Calculated properties

According to WC, a sheet of TiSnS4 (remark: doubtful: the gap is so narrow that the bands may be crossed or inverted) has a calculated smallest direct gap of 0.675 eV.
According to DFT-LDA, Ga4Al3As7 [Cm] (-1.2% biaxial strain in the (100) plane) has a calculated smallest direct gap of 1.121 eV.